Simulation summary

H2CdF4 (C2/m, No. 12), at 7.5 GPa by LDA (remark: doubtful) -> hole mass (harmonic mean over directions) 2.518 m_e
C4H16Cl4FeN2 (P21/c, No. 14), at 1.5 GPa by rVV10 -> lowest optical phonon at the zone centre (negative if imaginary) 36.20 cm⁻¹
LiY2RuO6 (P21/c) by PBEsol (remark: doubtful: the gap is so narrow that the bands may be inverted) -> hole mass (harmonic mean over directions) 2.151 m_e
NbW2Se4Te2 (P3m1) by r2SCAN+rVV10 -> formation energy -0.51 eV per atom
Y3CoTe (P21/m) by HSE12s -> volume 26.2 Å³ per atom
aluminum, +1.12% shear strain between [001] and [110] by LDA -> density of states within about 0.2 eV of the Fermi level 0.370 states/eV per atom, mean Fermi velocity 15.08 10⁵ m/s, energy relative to the unstrained cell 0.291 meV/atom, shear stress 0.525 GPa
MgTaO2 (C2/m) by vdW-DF-C09 -> volume 10.0 Å³ per atom
WMg4Te3O16 (C2, No. 5), -2% biaxial strain in the (001) plane by r2SCAN -> energy relative to the unstrained cell 8.616 meV/atom, mean in-plane stress, positive in tension -6.173 GPa
Sn2Co2Cu (Pmma, No. 51), +1.6% biaxial strain in the (100) plane by TASK -> density of states within about 0.2 eV of the Fermi level 0.580 states/eV per atom, spin polarisation near the Fermi level -42.36 %, largest spin moment on one atom 1.156 μB
CdPbS2 (P3m1, No. 156) by LDA -> formation energy -0.48 eV per atom
tetramanganese nitride (Pm-3m, No. 221), +1.6% uniaxial strain along [111], other dimensions held by MACE-MPA-0 (machine-learned potential) -> energy relative to the unstrained cell 2.355 meV/atom, uniaxial stress, positive in tension 4.404 GPa
alpha-nickel molybdate (C2/m, No. 12), +0.8% biaxial strain in the (100) plane by SevenNet-l3i5 (machine-learned potential) -> volume 12.9 Å³ per atom